Computed values

Task: estimate the r²SCAN+rVV10 result for an Al atom (in C3H7AlO; bonded to O, and to 3 O of the surface) of the adsorbed product of the step O-H* + O-AlMe(OiPr)* → (O)2Al(OiPr)* + CH4 (earlier: AlMe2(OiPr) monomer binds at O-H and loses Me as CH4) on hydroxylated hexagonal La2O3(0001), with 10.0 OH per nm² (coverage 0.83 per nm²) (remark: one of several forms of this termination; the surface is metastable, as it has a lower form; the product may have lower forms).
Answer: r(Al-O) 1.74 Å, shortest adsorbate–surface Al–O distance 1.75 Å, max. Al-O bond length (adsorbate-substrate) 1.77 Å and height h above the top non-H atom of the adsorbate-free slab 0.6 Å